With optB88-vdW//rev-vdW-DF2, we obtain for the reaction iPr-dad* → CH3CH(CH3)NCHCHNC(CH3)CH3* + H* on Ni/Si-terminated NiSi(010) (axes b < a < c) (iPr-dad: 1,4-diisopropyl-1,4-diazabutadiene) (remark: the same calculation in rev-vdW-DF2 missed its lab check) an activation energy from the adsorbed reactant of 0.89 eV and an ETS − E(gas-phase reactant) of -2.43 eV.